At the rSCAN level, MgZnIn4O8 in F-43m shows a calculated E_g^dir of 2.026 eV. According to DFT-LDA, In₇P₆As in No. 160 has an E_f of -0.21 eV atom⁻¹.